First-principles data

HSE06 ΔSCF on r2SCAN+rVV10 geometries predicts that a surface O atom (bonded to H and Si; donating an H bond to O; 0.8 Å below the adsorbate-free surface's top heavy atom) beside reacted BuPO3H2 (split into C4H10O3P (on Si) and H (on O)) on dehydrated a-SiO2 (strained, exposed Si sites, 1.4 free OH nm⁻²) (0.69 nm⁻² coverage) (remark: its lab check passed, but had no case like this; one small patch, and a learned potential made the glass; the surface is metastable, as it has a lower form; other products may be lower) has a core-level O 1s binding energy (from the vacuum level of the adsorbate-free surface, calibrated to one measured line) of 537.62 eV and a core-level O 1s binding-energy shift (relative to the substrate's own line) of -0.54 eV.